First-principles data

La2CdS4 (lanthanum cadmium sulfide) (Fd-3m) was studied in revTPSS, where its electron effective mass equals 0.25 m_0.